Q: What does HSE06 with spin-orbit coupling give for La2Bi3Te3I9 [Cm, No. 8]?
A: The HSE06 band gap including spin-orbit coupling is 0.85 eV, the HSE06 spin splitting at the valence band maximum is 166 meV, the linear spin-splitting coefficient at the valence band maximum (HSE06) is 1.47 eV Å, the relative weight of the Rashba component in the HSE06 valence-band-edge spin texture is 49 %, the single-axis spin fraction at the valence band edge in HSE06 is 100 % and the overall weight of one spin axis in the VB-edge spin texture with the HSE06 hybrid functional is 100 %.

Q: What does HSE06 with spin-orbit coupling give for AgBiHgS3 (silver bismuth mercury sulfide) [Cc, No. 9]?
A: The HSE06 band gap including spin-orbit coupling is 1.34 eV, the HSE06 spin splitting at the valence band maximum is 32 meV, the HSE06 spin splitting at the conduction band minimum is 166 meV, the ΔE_valley (VBM, HSE06) is 0.000 meV and the HSE06+SOC band gap indirectness (E_dir − Eg) is 0.14 eV.

Task: estimate the HSE06 with spin-orbit coupling result for Ca2PbCl6 (calcium lead chloride) [P-31m, No. 162].
Answer: HSE06 band gap including spin-orbit coupling 4.57 eV, HSE06 spin splitting at the valence band maximum 0.000 meV, Rashba parameter at the valence band maximum (HSE06) 0.00 eV Å, HSE06 spin splitting at the conduction band minimum 0.000 meV, HSE06 Rashba coefficient αR at the CBM 0.00 eV Å and ΔE_valley (VBM, HSE06) 0.000 meV

Task: estimate the HSE06 with spin-orbit coupling result for Rb2Po2O5 [Pba2, No. 32].
Answer: HSE06 band gap including spin-orbit coupling 1.66 eV, HSE06 spin splitting at the valence band maximum 449 meV, Rashba parameter at the valence band maximum (HSE06) 2.53 eV Å, single-axis spin fraction at the valence band edge in HSE06 69 %, overall weight of one spin axis in the VB-edge spin texture with the HSE06 hybrid functional 69 % and HSE06 spin splitting at the conduction band minimum 335 meV

Q: What does HSE06 with spin-orbit coupling give for NaBiSn2Te4 (sodium bismuth tin telluride) [C2/m, No. 12]?
A: The HSE06 band gap including spin-orbit coupling is 0.00 eV.